Calculated properties

[r²SCAN] Co3Pd2O9 in P-1: formation energy = -0.87 eV per atom
[r²SCAN+U with independent particles and r²SCAN+U's gap] Ba2 Cu1 O3 in Cmcm: spread of the onset of absorption between polarisations = 1.48 eV, electronic permittivity by independent particles = 5.95, absorption coefficient at 589 nm = 25.04 per μm